First-principles data

Calculations on monoclinic PbSrBa₂Te₂S₂ (P2/m, #10) with vdW-DF-cx (remark: doubtful: the cell and its end members may not have kept one structure) yield an excess enthalpy over a mechanical mixture of P2/m Ba₂SrPbTe₄ and P2/m Ba₂SrPbS₄ of 81.57 meV per atom.